O vacancy defect near the polar-face SiO2/4H-SiC interface, model no. 3, 1.1 Å inside the amorphous SiO2 layer from interface 1, which it forms with the Si face ((0001)) of 4H-SiC, at a site with 2 bonds to Si; HSE06 (remark: one site in one model); net spin magnetic moment in charge state -1: 1 Bohr magnetons; shortest Si–Si internuclear distance across the vacancy with defect charge q = -1: 3.07 Å; peak single-atom spin from Hirshfeld population analysis, on Si, in the -1 charge state: 0.32 Bohr magnetons